Computed values

Formula	System	Functional	Remark	Result
methyl-terminated amorphous SiO2 with residual OH (2.8 Si-CH3 and 1.4 OH per nm²), a model of SiOCH	reaction O-[C3H9Si]* + AlH3(NMe3) → O-AlH2(NMe3)* + [C3H9Si]H (AlH3(NMe3) = trihydrido(trimethylamine)aluminium) at a full inhibitor layer of (dimethylamino)trimethylsilane (bound by SiMe3(NMe2) + H* → SiC3H9* + C2H7N; 0.7 per nm²), 1.45 nm² surface unit cell	ωB97M-V//r2SCAN+rVV10	not checked against measurements; one patch of a glass that a learned potential made; the slab may have a lower form	reaction energy (from the separated reactants to the adsorbed products) -0.96 eV; reaction energy (from the separated reactants to the separated products) -0.62 eV
Cu (110), bare	MoCl5 adsorbed on a full inhibitor layer of aniline (bound by aniline → C6H6N* + ½ H2; 3.7 per nm²), less one molecule per cell,, 1.08 nm² supercell, gas pressure 10 Pa	transition-state theory on optB88-vdW//r2SCAN+rVV10	not checked against measurements; with estimated vibrations	log10 of the equilibrium fractional coverage by the intact molecule, ignoring reactions (400 °C) 0.0
Ru (0001), bare	reaction C3H7O* + H2 → iPrOH + H* at a full inhibitor layer of isopropanol (bound by iPrOH → C3H7O* + ½ H2; 3.8 per nm²), 1.57 nm² supercell, gas pressure 10 Pa	transition-state theory on r2SCAN+rVV10	this method missed its lab check on layers' densities and losses	Arrhenius activation energy of desorption of the gaseous product (250 °C) 0.65 eV; log10 of the prefactor of desorption of the gaseous product in s⁻¹ (250 °C) 17.0; log10 of the rate constant of desorption of the gaseous product in s⁻¹ (250 °C) 10.7
bare TiN(100) surface	reaction C4H7O2* → C3H7* + CO2 at a full inhibitor layer of butanoic acid (bound by nPrCOOH → C4H7O2* + ½ H2; 5.6 per nm²), 1.78 nm² surface unit cell	r2SCAN+rVV10	this method missed its lab check on layers' densities and losses	reaction energy (to the adsorbed products) 2.45 eV; reaction energy (to the separated products) 2.90 eV; desorption energy of the gaseous product 0.45 eV
wurtzite CoO(0001) with 5.7 bridging OH per nm² (a model of cobalt's native oxide)	reaction Ru(tmm)(CO)3 → Ru(tmm)(CO)2* + CO (Ru(tmm)(CO)3 = tricarbonyl(trimethylenemethane)ruthenium) at a full inhibitor layer of butylphosphonic acid (bound by BuPO3H2 → PC4H10O3* + H*; 2.8 per nm²), less one molecule per cell,, 1.40 nm² cell	HSE06-D3(BJ)//r2SCAN+rVV10	not checked against measurements; an unconfirmed saddle	transition-state energy (relative to the separated reactants) 0.87 eV; activation barrier (from the adsorbed state) 1.85 eV; shift of the transition-state energy by the inhibitor (inhibited less uninhibited surface, each at its best site) -0.32 eV
(OH + H)/Si(100)-(2×1) (1 OH and 1 H per dimer, all OH on the same side of the row)	tricarbonyl(trimethylenemethane)ruthenium adsorbed, 1.18 nm² surface unit cell	transition-state theory on rev-vdW-DF2//r2SCAN+rVV10	not checked against measurements	log10 of the rate constant of molecular desorption in s⁻¹ (150 °C) 12.6
amorphous MoO3 with 4.1 OH per nm² (a model of molybdenum's native oxide), carrying the product of O-H* + Mo(NMe2)4 → O-Mo(NMe2)3* + HNMe2	H2 adsorbed, 1.46 nm² surface unit cell	r2SCAN+rVV10	includes a rearrangement of the surface; its electronic state is in doubt; one patch of a glass that a learned potential made; the precursor's own reaction is doubtful	change in the cell's dipole moment on adsorption (positive if its positive end points outward) 0.24 e Å; zero-point correction to the adsorption energy 0.14 eV; harmonic entropy of adsorption (250 °C, 1 bar) -121 J/(mol K)
aminated m-HfO2(001) with 3.8 bridging NH2/nm² and 3.8 bridging OH/nm²	reaction C6H6N* + H* → aniline at a full inhibitor layer of aniline (bound by aniline + NH2* → C6H6N* + NH3; 3.8 per nm²), 1.06 nm² surface unit cell	transition-state theory on ωB97M-V//r2SCAN+rVV10	r2SCAN+rVV10 missed its lab check on layers' densities and losses; the slab has a lower form	Arrhenius activation energy of the forward reaction (250 °C) 0.82 eV; log10 of the rate constant of the forward reaction in s⁻¹ (250 °C) 5.5; log10 of the reverse rate constant in s⁻¹ (250 °C) 5.2; Arrhenius activation energy of desorption of the gaseous product (250 °C) 1.74 eV; log10 of the rate constant of desorption of the gaseous product in s⁻¹ (250 °C) 1.2
amorphous Si3N4 with 4.3 NH2 and 4.3 NH per nm², carrying the product of N-H* + Ru(cymene)(chd) → N-Ru(cymene)(chd·H)*	reaction Ru(cymene)(chd·H)* + H2 → RuH(cymene)(chd·H)* + H* (with that H on an atom that held the fragment), 1.16 nm² surface unit cell	HSE06-D3(BJ)//r2SCAN+rVV10	not checked against measurements; a lower path may exist; its edge-sharing tetrahedra may be unusually reactive; one patch of a glass that a learned potential made; the reference surface relaxed to a lower form; the slab has a lower form; the surface rearranged as it relaxed	activation barrier (from the adsorbed state) 0.97 eV; transition-state energy (relative to the separated reactants) 0.83 eV
amorphous Al2O3 with 7.2 OH per nm²	reaction SiMe2(NMe2)2 → SiMe2(NMe2)* + NMe2* (with one of the surface's OH pulled off it and onto the Si in the product's settled form, so that the unit has no bond to the surface; SiMe2(NMe2)2 = bis(dimethylamino)dimethylsilane), 1.11 nm² cell, gas at 10 Pa	transition-state theory on rev-vdW-DF2//r2SCAN+rVV10	this method missed its lab check on sticking probabilities; a product has no bond to the surface, and might desorb; one patch of a glass that a learned potential made; other bonds change too; the product can fall back, so it assumes a further step that takes 1 s; the saddle covers only part of the step; the slab has a lower form; with estimated vibrations	log10 of the net rate per site in s⁻¹, ignoring competing reactions (150 °C) -11.9; log10 of the net rate per site in s⁻¹, ignoring competing reactions (250 °C) -10.6; log10 of the net rate per site in s⁻¹, ignoring competing reactions (350 °C) -9.8; log10 of the net rate per site in s⁻¹, ignoring competing reactions (450 °C) -9.8
Rh (111), bare	reaction [C5H14NSi]* + HfCl4 → Cl* + [C5H14NSi]HfCl3* at a full inhibitor layer of (dimethylamino)trimethylsilane (bound by SiMe3(NMe2) → SiC5H14N* + ½ H2; 2.0 per nm²), 0.99 nm² surface unit cell	r2SCAN+rVV10	not checked against measurements; r2SCAN+rVV10's magnetism here may be an artefact	transition-state energy (relative to the separated reactants) 0.32 eV; activation barrier (from the adsorbed state) 1.04 eV; reaction energy (from the separated reactants to the adsorbed products) -0.04 eV
Cu2O(100) slab with 5.6 bridge-bonded OH per nm² (native Cu oxide model)	bis(acetylacetonato)dioxomolybdenum adsorbed, 1.43 nm² surface unit cell	r2SCAN+rVV10	not checked against measurements; crowded by its periodic images	molecular adsorption energy (negative if bound) -1.70 eV